Compound; Symmetry; System; Theory; Remark; Result
Ta; Im-3m; in shear on (110) along [001], other stresses relaxed; DFT (r2SCAN); past the first instability in r2SCAN; "strain normal to the shear plane at 17.5% shear strain 2.1 %; strain normal to the shear plane at 21% shear strain 3.5 %; strain normal to the shear plane at 24.5% shear strain 5.0 %; strain normal to the shear plane at 28% shear strain 6.8 %; strain normal to the shear plane at 31.5% shear strain 8.9 %; strain normal to the shear plane at 35% shear strain 10.5 %"
MgO; Fm-3m; shear plane (111), shear direction [11-2], remaining stresses zero; DFT (r2SCAN); past the first instability in r2SCAN; "strain normal to the shear plane at 42% shear strain 10.9 %; strain normal to the shear plane at 45.5% shear strain 12.3 %; strain normal to the shear plane at 49% shear strain 13.6 %"
W; Im-3m; shear plane (001), shear direction [100], remaining stresses zero; DFT (r2SCAN); -; "strain normal to the shear plane at 21% shear strain 2.3 %; strain normal to the shear plane at 23.7% shear strain 3.5 %; strain normal to the shear plane at 24.5% shear strain 4.0 %; strain normal to the shear plane at 25.4% shear strain 5.1 %; strain normal to the shear plane at 26.2% shear strain 8.9 %; strain normal to the shear plane at 28% shear strain 30.3 %"
Al2O3; R-3c; corundum structure, (0001)[-1100] shear, all other stress components relaxed; DFT (r2SCAN); past the first instability in r2SCAN; "strain normal to the shear plane at 21% shear strain 3.0 %; strain normal to the shear plane at 22.8% shear strain 3.5 %; strain normal to the shear plane at 24.5% shear strain 4.1 %"